DFT results

Compound; Symmetry; System; Method; Remark; Result
Ca2AsH(100) slab; P4/nmm, #129; 8.7 Å thick; r²SCAN; -; surface energy γ 0.66 J m-2
Ga2ZrSc2; -; (101)-oriented film, ~12 Å thick, indexed on the ordered crystal's axes, outermost Ga replaced by Al; r²SCAN; -; density of states within about 0.2 eV of the Fermi energy 1.011 states/eV per atom
Cu2Hf; P6/mmm, #191; -; HSE03; -; calculated electronic band gap 0.00 eV
ZnCdMg6O8; C2/m, #12; neutral V_O (site 2 of 4), vs. pure elements, 32 atoms/cell; DFT-LDA; doubtful: it includes the strain energy of another functional's geometry; energy of formation 4.78 eV
SnInRh2; -; (100)-oriented film, thickness ≈ 9 Å, indexed as {110} in the underlying cubic cell; r²SCAN; -; density of states within about 0.2 eV of the Fermi energy 0.533 states/eV per atom
HfPd2In; -; (110) film, about 10 Å thick, with Al for the outermost In; mTASK; -; WF 3.74 eV
Rh5Cr3; Amm2, #38; -; r2SCAN+rVV10; -; magnetic moment 0.85 μB per atom
Zn2Hg2CdSe5; I-4m2, #119; -; PET-OMat-S (machine-learned potential); -; ΔHf -0.47 eV per atom
IrCa2Sr; Cmcm, #63; neutral Ca_Sr, vs. pure elements, 24 atoms/cell; SOGGA11; doubtful: it includes the strain energy of another functional's geometry; energy of formation -0.32 eV
CeCsS2(11-20) slab; R-3m, #166; 4.2 Å thick; r²SCAN; -; conduction band minimum below the vacuum level 2.11 eV
calcium monophosphide; P-62m, #189; Sn_P (site 1 of 2), 1 of 18 replaced; HSE; doubtful: the run may have ended in a false, metastable or unconverged electronic or spin state; "calculated occupied-unoccupied gap 0.000 eV; total spin moment per cell 0.500 μ_B; maximum local spin moment 0.080 μ_B"
SnRh3Sr2; R-3m, #166; Pb_Sn, 1 of 4 replaced; HSE12s; -; density of states within about 0.4 eV of the Fermi energy 0.401 states/eV per atom